Computed values

Cd3 Hg3 Se1 Te5 [Cm], under uniaxial strain of +1% in the [100] direction; Stillinger-Weber (force field); energy relative to the unstrained cell 0.495 meV/atom; uniaxial stress, positive in tension 0.484 GPa
ordered Ta₀.₇₅Nb₀.₂₅C [Cmmm], uniaxial ε_[001] = +3%, ε⊥ = 0; DFT-PBE (remark: doubtful); energy relative to the unstrained cell 17.78 meV/atom